Calculated properties

| Formula | Symmetry | Functional | Remark | Highest zone-center phonon frequency [cm⁻¹] |
|---|---|---|---|---|
| rhombohedral SrIn2SnO6 | R3, rhombohedral | DFT-r2SCAN | without LO-TO splitting | 641 |
| monoclinic InGaOSe2 | Cc, monoclinic | DFT-PBEsol | without LO-TO splitting | 715 |
| orthorhombic TiSnO4 | Cmmm, orthorhombic | DFT-PBEsol | without LO-TO splitting | 761 |
| trigonal In5AlSb6 | P3m1, trigonal | DFT-r2SCAN | without LO-TO splitting | 309 |